DFT results

Compound	System	Theory	Remark	Core-level Al 2p3/2 binding energy (from the vacuum level of the adsorbate-free surface, calibrated to one measured line) [eV]
bare α-Al2O3 (0001) substrate	surface Al atom (bonded to 3 O, and to C of the adsorbate; 0.3 Å above the adsorbate-free surface's top heavy atom) beside reacted AlMe2(OiPr) (split into C4H10AlO (on Al and O) and CH3 (on Al)), adsorption density 0.73 nm⁻²	PBEsol ΔSCF on r2SCAN+rVV10 geometries	its lab check passed, but had no case like this; its calibration, in a metal, may not carry over; other products may be lower	79.12